Computed values

At the DFT-LDA level, hexagonal Mn2CoNiSi2 [P-6m2, No. 187] (periodic 1/1 multilayer) shows a net spin moment of 0.67 μ_B/atom.